First-principles data

1. 2-atom gold cluster adsorbed on the α-cristobalite SiO2(101) surface bearing 2.4 trimethylsiloxy and 2.4 OH groups per nm², unreacted with the surface: DFT-PBEsol (remark: the same calculation in r2SCAN+rVV10 missed its lab check; may include a change of the surface itself; an atom lies within the surface) energy change on going from the flat-lying to the heaped or upright form 0.56 eV
2. pristine (001) facet of m-HfO2, Cl atom (bonded to Si, and to 2 Hf of the surface; one of 2 alike) of intact adsorbed Si2Cl6, coverage 0.95 per nm²: r²SCAN ΔSCF on r²SCAN+rVV10 geometries (remark: its lab check passed, but had no case like this; the surface is metastable, as it has a lower form; at best metastable, as a reacted form is lower) Cl 2p3/2 BE (vs. E_vac of the adsorbate-free surface, one-point calibration to experiment) 204.72 eV